Simulation summary

r2SCAN+U gives MnScThO₅ (No. 7) a formation energy of -3.4 eV/atom.